Simulation summary

With MS1, we obtain for LiCu$_2$BiS$_4$ (I$\bar{4}$2m, #121) an average DOS within approximately ±0.2 eV of the Fermi level of 0.385 states/eV per atom.
Calculations on TaNb2C2 (R-3m) with PBEsol yield an average DOS within approximately ±0.2 eV of the Fermi level of 0.372 states/eV per atom, an isotropic shear modulus μ (Hill approximation) of 143.4 GPa, a VRH Young's modulus of 364.8 GPa, a C$_{11}$ of 491.5 GPa, a C$_{12}$ of 118.6 GPa and a C$_{13}$ of 179.4 GPa.
Calculations on Co$_3$PtN (Pm$\bar{3}$m, #221) (biaxial ε$_∥$ = -2%, (001) plane) with r2SCAN yield an average DOS within approximately ±0.2 eV of the Fermi level of 0.753 states/eV per atom, a near-E$_F$ spin polarization of -79.36 %, a highest spin moment of any atom of 1.790 Bohr magnetons, a total energy per atom referenced to zero strain of 12.29 meV atom⁻¹ and an average in-plane stress (σ$_{xx}$ + σ$_{yy}$)/2 (tensile > 0) of -9.420 GPa.
With OFR2, we obtain for LaPdZnSi2 (I-4m2) an average DOS within approximately ±0.2 eV of the Fermi level of 0.249 states/eV per atom.